First-principles data

According to HSE06 ΔSCF on r2SCAN+rVV10 geometries, a Sn atom (in C6H18N3Sn; bonded to 3 N, and to 2 O of the surface) of the adsorbed product of the step Sn(NMe2)4 → Sn(NMe2)3* + NMe2* on bare (1̄11) surface of monoclinic HfO₂ (adsorbed at an areal density of 0.76/nm²) (remark: not checked against measurements; the product may have lower forms) has a Sn 3d5/2 BE shift referenced to Sn bonded to 4 N in the free tetrakis(dimethylamino)tin molecule of 0.67 eV. At the r2SCAN meta-GGA level, a Zn atom (bonded to 4 O; to 5 O without the defect; 2.26 Å from the defect) at an O vacancy with one H 2.1 Å away (charge -1; as H on metal; the missing O was bonded to 2 In and 2 Zn; the metals nearest to the vacant site are Zn at 1.7 Å, In at 2.0 Å, Zn at 2.3 Å, In at 2.6 Å and Zn at 2.6 Å) in amorphous In-Zn oxide (In:Zn = 1:3) (remark: not checked against measurements; a learned potential made the glass; it may ionize in a larger cell; metals trap two of the electrons, and in HSE06 such forms are almost never as stable as charge +1; without the cell's charged background, about 0.2 eV higher per unit of positive charge; with the core hole its sign may differ) shows an initial-state ΔBE(Zn 1s) vs. the Zn mean in the defect-free film of 0.45 eV and a Zn 1s binding energy shift without final-state effects, relative to the same atom in the absence of the defect of 0.25 eV. According to harmonic transition-state theory on optB88-vdW//rev-vdW-DF2, the bond-breaking step HCOOH* → COOH* + H* on fluorine-precovered molybdenum (321), 10.8 F nm⁻² (surface cell area 1.11 nm²) (remark: the same calculation in rev-vdW-DF2 missed its lab check on clean surfaces' barriers; the layer rearranges into a higher form than its reference, and a lower one may exist) has a log10 of the reverse rate coefficient in s⁻¹ per surface site at 300 °C, for unit coverages of the reacting species of 6.9. At the rev-vdW-DF2//r2SCAN+rVV10 level, a neutral Sn atom on C's site in H-terminated diamond(001)-(2×1) (1.01 nm² surface cell) (remark: r2SCAN+rVV10 missed its lab check; includes a rearrangement of the surface) shows an energy change on moving the atom from the ninth to the sixth layer of -0.09 eV. At the ωB97X-D3(BJ) level, the gas-phase protolysis HfF4 + HBr → HfBrF3 + HF shows a length of the new hafnium–bromine bond in the first reaction product of 2.48 Å, a Hf-Br Mayer BO (bond formed, product 1) of 1.06, a q_Hirshfeld(Hf) in product 1 of 0.93 e, a H-F distance (new bond, second product) of 0.93 Å and a Mayer's bond order for the new hydrogen-fluorine bond in the second-listed product of 0.97. According to ωB97M-V/SMD//B3LYP-D4 with no outer waters, the aqueous conversion of [Y(C2H6O7P2)(H2O)7]⁺ (capped square antiprismatic, singlet, ligand bound by 2 phosphoryl O, protonated at alcohol O and phosphoryl O ×2) to [Y(C2H6O7P2)(H2O)6]⁺ (square antiprismatic, singlet, ligand bound by 2 phosphoryl O, protonated at alcohol O and phosphoryl O ×2) (balanced by liquid water; ligand, in any protonation state: 1-hydroxyethane-1,1-diphosphonate) (remark: not checked against measurements) has a ΔG⦵ at 25 °C of -11.8 kJ/mol. According to optB86b-vdW, a bilayer of ZrSSe (S-Zr-Se from the bottom) on SnS2 in AbC CaB stacking (sites lettered from the bottom, anions in capitals, strained to a common lattice) (remark: not checked against measurements; sensitive to the choice of valence shells) has a stacking energy relative to AbC AbC of 80.91 meV per unit cell and a vdW gap d_vdW (atomic plane to atomic plane) of 3.545 Å. At the level of a collision-limit estimate on CCSD(T)//PBE0-D3(BJ), the gas-phase reaction LaCp2(OtBu) → LaCp2 + OtBu (remark: not checked against measurements; a large T1 diagnostic) shows a maximum possible log10 k∞ at 200 °C, k∞ in s⁻¹ of -34.9, a maximum possible log10 k∞ at 300 °C, k∞ in s⁻¹ of -25.3 and a maximum possible log10 k∞ at 400 °C, k∞ in s⁻¹ of -18.7. At the RPBE-D3//r2SCAN+rVV10 level, BCl₃ on the SrO-terminated, hydroxylated tetragonal SrTiO₃(001) surface (3.3 nm⁻² OH bridging two Sr atoms, 3.3 nm⁻² lattice OH) (coverage 0.83 per nm², reacted: split into BCl2 (on O and Sr) and Cl (on Sr), 1 B-Cl bond opened) (remark: not checked against measurements; the real surface's reconstruction is left out; the surface is metastable, as it has a lower form; other products may be lower) shows a reactive adsorption energy relative to the gas-phase molecule (negative = exothermic) of -3.14 eV. According to HSE06 on r2SCAN+rVV10 geometries, planar-constrained hexagonal h-GaN with 8.33% of the cations replaced by Ca and 8.33% by Si (Ga₄₀Ca₄Si₄N₄₈ SQS supercell, one configuration, coherent with wurtzite (0001) at 0% biaxial strain) (remark: not checked against measurements) has a valence-band edge referenced to that of the wurtzite film, with anion-site alignment of 0.16 eV and an anion-aligned CBM shift from the wurtzite film of 0.10 eV. According to RPBE-D3//r2SCAN+rVV10, SiH₂I₂ on the fluorinated (111) surface of bixbyite In₂O₃ carrying 3.4 bridging F atoms per nm² (adsorbed as the whole molecule, 0.56 per square nanometre) (remark: not checked against measurements; partly dissociated, with a bond stretched by over 18%; at best metastable, as a reacted form is lower in r2SCAN+rVV10; a bond of the surface opens) has an E_slab+ads − E_slab − E_ads,free of -1.36 eV. At the ωB97M-V//r2SCAN+rVV10 level, the ligand transfer F* + SiCl(CH3)3 → Cl* + SiF(CH3)3, which hands Cl to a top Mg atom (originally bonded to 5 F) on MgF₂(110) surface (1.58 nm² surface cell) (remark: not checked against measurements) shows an adsorption energy of the reactant in the initial state, negative when bound of -1.02 eV and a reaction energy to the adsorbed products, referenced to the separated reactants, excluding desorption of -0.71 eV. At the PBEsol at r2SCAN's lattice level, the Na_Mg-B_Mg complex in rock-salt MgO (Cs-symmetric defect, net charge -1) shows an average distance between the defect B atom and 2 neighboring O atoms of 1.509 Å and an average distance between the defect Na atom and 5 neighboring O atoms of 2.185 Å. According to rev-vdW-DF2, the band of the symmetric Ru-Al stretch of Al bonded to two C and three Ru (mixed with the motion of the slab's own bonds; one mode per cell) at the reacting site after the step AlMe3 → AlMe2* + Me* on pristine Ru(0001) (cell area 1.0 nm²) (remark: the product may have lower forms) has an average length of the bonds undergoing the stretching vibration of 2.528 Å. At the r2SCAN+rVV10//rev-vdW-DF2 level, CO* on Al/Cu-terminated θ-CuAl₂(101) (remark: the same calculation in rev-vdW-DF2 missed its lab check) shows a chemisorption or physisorption energy (negative if bound) of -0.74 eV and a formation energy w.r.t. CH₄(g) + H₂O(g) + H₂(g) of 2.33 eV. At the r2SCAN meta-GGA level, an O atom (bonded to 2 In, 1 Ga and 1 Zn; 3.88 Å from the defect) at an O vacancy with one H 3.0 Å away (charge -1; as H on metal; the missing O was bonded to 1 In and 2 Zn; the metals nearest to the vacant site are In at 1.5 Å, Zn at 1.7 Å, Zn at 2.6 Å, Ga at 3.1 Å and Zn at 3.1 Å) in amorphous In-Ga-Zn oxide (In:Ga:Zn = 1:1:4) (remark: not checked against measurements; a learned potential made the glass; metals trap two of the electrons, and in HSE06 such forms are almost never as stable as charge +1; without the cell's charged background, about 0.2 eV higher per unit of positive charge; with the core hole its sign may differ) shows an initial-state ΔBE(O 1s) vs. the O mean in the defect-free film of -0.13 eV and an O 1s binding energy shift without final-state effects, relative to the same atom in the absence of the defect of 0.06 eV. At the HSE06 hybrid DFT level, the B_C-Al_Si complex in 4H-SiC (4H polytype, charge +1, spin 1/2, on the hexagonal site of Si and the quasi-cubic site of C, about Cs symmetry, nucleus: B with 3 Si at 1.93 to 1.96 Å and 1 Al at 2.38 Å, part of the defect and with the most spin) (remark: this charge is never the stable one; probably depends on the cell's size; in a test radical the isotropic part was over 25% off the all-electron value) shows a smallest-magnitude principal value of the ¹¹B hyperfine tensor of -7.02 MHz, a boron-11 HFC principal value (second largest in magnitude) of -11.9 MHz, a boron-11 HFC principal value (largest in magnitude) of 31.9 MHz and a core polarisation term of the ¹¹B isotropic HFCC of -18.6 MHz. According to HSE06 (partly with r2SCAN force constants) + T-matrix, C_In in cubic InP (F4̄3m) (neutral, off-center C, 1 unpaired electron) (remark: not checked against measurements; leaves out scattering by the defect's spin or reorientation) has a minimum resonant phonon-scattering frequency, sharp or broad, from the phase shifts δ(ω) of 3.1 THz. At the PBEsol ΔSCF on HSE06 geometries level, an O atom (bonded to 3 Si at 1.81 to 1.84 Å; 0.4 Å from the defect's centre; 2.6 Å into the 4H-SiC from the interface) at a C vacancy (charge 0; 2.2 Å into the 4H-SiC from the interface) in a stack of heterostructure of SiO₂ on 4H-SiC with (112̄0) substrate orientation (remark: atoms' shifts narrowly missed their lab check; one small model of the interface; atoms move off their sites) shows an O 1s chemical shift relative to the same atom in the absence of the defect of 1.31 eV, an O 1s core-level shift in the initial-state approximation, with respect to the same atom in the absence of the defect of 2.06 eV and a final-state relaxation contribution to the O 1s BE shift vs. the same atom with no defect of -0.75 eV. According to RPBE//r2SCAN+rVV10, the reaction O-Al(OMe)2* + H2O → O-Al(OH)(OMe)* + MeOH (co-reactant's ligand exchange; following O-H* + Al(OMe)3 → O-Al(OMe)2* + MeOH; the grafted Al is bonded to one O and one OH of the surface) on α-cristobalite SiO₂(101) surface with 4.9 single silanol groups/nm² (1.63 nm² supercell) (remark: not checked against measurements) has a pre-reaction adsorption energy (negative = energetically favorable) of -0.58 eV, a reaction energy after byproduct desorption, relative to the separated reactants of 0.70 eV, an E(separated products) − E(separated reactants) at the best site found of -0.08 eV, a ΔE_rxn from separated reactants to products still adsorbed on the surface of -0.46 eV and an energy cost of releasing the product molecule from the surface into the gas phase of 1.16 eV. At the DD-r2SCAN level, Ca on La's site next to Mg on Al's site in rhombohedral LaAlO3 (R-3c) (in its lowest form at each charge) (remark: rough, as the host's stress is far from linear; not checked against measurements) shows an algebraically smallest eigenvalue of P_ij, the elastic dipole tensor, in the 0 charge state (positive if the crystal expands) of -4.3 eV, an intermediate eigenvalue of the elastic dipole tensor in charge state 0 (positive for lattice expansion) of 16.6 eV and a largest eigenvalue of the defect force-dipole tensor at charge 0 (positive when the defect expands the lattice) of 17.8 eV. At the RPBE//rev-vdW-DF2 level, CO adlayer on Al-terminated Ni₂Al₃(101̄1) (surface cell area 1.21 nm²) (remark: not checked against measurements) shows an average E_ads at 0.8 adsorbates/nm², negative for exothermic adsorption of -0.75 eV, an average E_ads at 4.1 adsorbates/nm², negative for exothermic adsorption of -0.43 eV, an average E_ads at 5.8 adsorbates/nm², negative for exothermic adsorption of -0.44 eV, an average E_ads at 9.9 adsorbates/nm², negative for exothermic adsorption of -0.40 eV and an average E_ads at 12.4 adsorbates/nm², negative for exothermic adsorption of -0.25 eV. At the r2SCAN+rVV10//rev-vdW-DF2 level, AlCl3 adsorbed on Al/Co-terminated CoAl(110) precovered with 14.3 Al per nm² (0.91 nm² cell) (remark: the same calculation in rev-vdW-DF2 missed its lab check on clean surfaces; the slab's lower magnetic state isn't used) shows a chemisorption or physisorption energy (negative if bound) of -2.36 eV. According to transition-state theory with Eckart tunneling on PBE0-D3(BJ)//ωB97X-D3(BJ), the gas-phase ligand exchange Ta(N(CH3)2)5 + Si2H6 → TaH(N(CH3)2)4 + CH3N(CH3)SiH2SiH3 (remark: not checked against measurements) has a log10 k at 100 °C (high-pressure limit, k in cm³ molecule⁻¹ s⁻¹) of -20.5, a log10 k at 200 °C (high-pressure limit, k in cm³ molecule⁻¹ s⁻¹) of -19.5, a log10 k at 300 °C (high-pressure limit, k in cm³ molecule⁻¹ s⁻¹) of -18.8 and a log10 k at 400 °C (high-pressure limit, k in cm³ molecule⁻¹ s⁻¹) of -18.3.